Formula; Space group; Theory; Result
RbBi2CuTe4; #63; a learned potential, which relaxed it where DFT didn't; "MLIP equilibrium volume V0 33.17 A^3/atom; formation energy E_f from a purely MLIP-based relaxation -0.361 eV per atom; MLIP hull distance at the MLIP-optimized geometry 33 meV atom⁻¹"
SrThI6; #163; r²SCAN+rVV10; "ρ_calc 4.91 g/cm3; formation energy with respect to competing phases 40 meV atom⁻¹; cohesive energy 3.69 eV per atom"